First-principles data

Crystal, Symmetry, System, Method, Remark, Result
TiW2Pt2Al3, P4mm, -, r2SCAN, -, density 12.15 g/cm³; mean distance to the nearest neighbour 2.678 Å; lattice constant a 3.246 Å; lattice constant c 11.50 Å; mean distance from the W site to its 14 nearest neighbours 2.871 Å
WMnF6, "R-3, no. 148", -, PET-OMat-S (machine-learned potential), -, bulk modulus 13 GPa
Sr2LiNSe, "P4/mmm, no. 123", -, r2SCAN, -, formation energy -1.3 eV/atom
PbGeSi4, "Cm, no. 8", -, r2SCAN, -, volume 23 Å³/atom
Hg2Mn2MgTe5, "Imm2, no. 44", cell parameters taken from MgCd2Hg2Te5, r2SCAN50, -, calculated band gap 3.3 eV
AlBN2, Pm, -, r2SCAN+rVV10, -, lattice constant a 3.122 Å; lattice constant b 2.782 Å; lattice constant c 4.424 Å; density 2.904 g/cm³; mean distance to the nearest neighbour 1.529 Å; β of the conventional cell 101.7 °
CuNiRhTa, "I-4m2, no. 119", -, r2SCAN, -, calculated band gap 0.0 eV
AuSr2N, "R3m, no. 160", -, M08-HX, -, calculated band gap 3.1 eV
tin sesquiselenide, "C2/m, no. 12", -, HSE06, -, density of states within about 0.4 eV of the Fermi level 0.395 states/eV per atom
SnMn2S4, "Cmmm, no. 65", -, PET-OMat-S (machine-learned potential), -, volume 20 Å³/atom
TaY3Se7, "Cmcm, no. 63", -, HSE06, doubtful, hole mass (harmonic mean over directions) 0.641 m_e
Mg2Cd2S3Se, "R3m, no. 160", -, r2SCAN+D4, -, calculated smallest direct gap 2.256 eV